First-principles data

formula & space group & system & theory & remark & enthalpy of formation [eV per atom] \\
\hline
lutetium magnesium aluminum carbide (LuMgAlC2) & P-4m2 & - & optB88-vdW & doubtful: it includes the strain energy of another functional's geometry & 0.02 \\
molybdenum rhenium telluride (MoReTe4) & P-6m2 & - & r2SCAN & doubtful: it includes the strain energy of another functional's geometry & -0.04 \\
Sr4Bi2PN & Amm2 & - & PBE & - & -0.69 \\
Al3AsSb2 & Imm2 & - & revPBE & - & -0.30 \\
molybdenum sulfide (Mo4S3) & R-3m & - & r2SCAN+rVV10 & doubtful: it includes the strain energy of another functional's geometry & -0.16 \\
intermetallic SrIn4 & I4/mmm & - & PBE & doubtful: it includes the strain energy of another functional's geometry & -0.26 \\
MgCdZn2O4 & P3m1 & - & SevenNet-0+D3(BJ) (machine-learned potential) & - & -1.66 \\
SbTaC2 & R3m & - & r2SCAN+rVV10 & - & 0.51 \\
niobium tungsten selenide (NbWSe4) & P-6m2 & - & LDA & doubtful: it includes the strain energy of another functional's geometry & -0.72 \\
sodium lithium gold telluride (NaLiAu2Te2) & P-3m1 & - & PBE & - & -0.51 \\
mercury zinc telluride (HgZnTe2) & P63mc & - & PBE & - & -0.31 \\
intermetallic YTaFe4 & P-6m2 & ferromagnetic order & PBE & - & -0.06 \\
zinc scandium lead oxide (ZnSc2PbO6) & P-6m2 & - & MACE-MPA-0 (machine-learned potential) & - & -2.24 \\
GeWS2Te2 & P3m1 & - & PBE & doubtful: it includes the strain energy of another functional's geometry & -0.11 \\
intermetallic Fe4Co3Pt & Cmmm & - & LDA & doubtful: it includes the strain energy of another functional's geometry & 0.07 \\
Ca3La3CdPb & R-3m & - & r2SCAN & - & -0.27 \\
Cd2SeTe & P3m1 & - & LDA & - & -0.43 \\
Pb4SSe3 & Pmmm & - & PBEsol & - & -0.54 \\
strontium rhenium hydride (Sr3ReH7) & P63/mmc & - & rVV10 & doubtful: it includes the strain energy of another functional's geometry & -0.45 \\
BaSrHf2Pd4Bi4 & R3m & - & PBEsol & - & -0.64 \\
Zn2SSe & P3m1 & - & LDA & doubtful: it includes the strain energy of another functional's geometry & -0.76 \\
intermetallic Ta2NbWRu4 & P4mm & - & PBEsol & - & -0.13 \\
magnesium manganese selenide (MgMn2Se3) & Cmcm & - & PBEsol & doubtful: it includes the strain energy of another functional's geometry & -0.67 \\
Tl2OsBr6 & Fm-3m & - & PBEsol & - & -0.60 \\